Computed values

Task: estimate the r2SCAN result for ZrIr2SiGe in #107 (constrained to the ZrNi2SiGe lattice).
Answer: mean distance to the nearest neighbour 2.381 Å and mean distance from the Ir site to its 4 nearest neighbours 2.329 Å

Task: estimate the SevenNet-0 (machine-learned potential) result for Bi2S2Te in #139.
Answer: volume 27.4 Å³/atom

Q: What does MS-PBEl give for ZrPt3Se5Te3 in P3m1?
A: The density of states within about 0.4 eV of the Fermi level is 0.293 states/eV per atom.

Q: What does r²SCAN+D3(BJ) give for NbVI6 in #162 (-0.75% [11-20] uniaxial strain)?
A: The volume is 35.9 Å³/atom.

Q: What does PBEsol give for LiNbCoAl in P4/nmm?
A: The density of states within about 0.4 eV of the Fermi level is 0.690 states/eV per atom and the energy relative to the F-43m order is 235.9 meV/atom.

Q: What does PBEsol give for RuCu11 in #12 (remark: without LO-TO splitting)?
A: The highest zone-center phonon is 268 cm-1.

Q: What does r²SCAN+D3(BJ) give for W2As2Se in #166?
A: The density is 11.22 g/cm³, the mean distance to the nearest neighbour is 2.666 Å, the lattice constant a is 3.079 Å, the lattice constant c is 32.26 Å and the mean distance from the W site to its 3 nearest neighbours is 2.568 Å.

Q: What does r²SCAN+D3(BJ) give for Hf2TiTe6 in C2/m (-1% biaxial strain in the (100) plane)?
A: The lattice constant a is 17.97 Å, the lattice constant b is 3.859 Å, the lattice constant c is 8.195 Å, the density is 7.180 g/cm³, the mean distance to the nearest neighbour is 2.821 Å and the shortest distance from Ti to its first shell of neighbours is 2.790 Å.

Q: What does MACE-MPA-0 (machine-learned potential) give for In4Ga2AlAs7 in #5 (+0.8% isotropic strain within the (001) plane)?
A: The volume is 27.2 Å³/atom.

Task: estimate the r2SCAN result for InGa2B2Bi5 in R3m.
Answer: volume 28.7 Å³/atom

Q: What does r²SCAN+D3(BJ) give for LuCuP2Se6 in #163?
A: The volume is 23.8 Å³/atom.

Task: estimate the TM result for CoFePdNi in #10 (remark: doubtful: it includes the strain energy of another functional's geometry).
Answer: formation energy 0.02 eV/atom